Computed values

r²SCAN+rVV10 predicts that MoSn2Se3Te3 (space group No. 156) has a formation enthalpy of -0.2 eV/atom.
r2SCAN meta-GGA gives MoCoGaC (space group No. 164) a formation enthalpy of 0.0 eV/atom.